{"compound": "Sc2PbGe", "space_group": "Pm, No. 6", "method": "HSE06", "volume [Å³ per atom]": 22}
{"compound": "ZrNb2C2", "space_group": "R-3m, No. 166", "method": "PBEsol", "volume [Å³ per atom]": 13}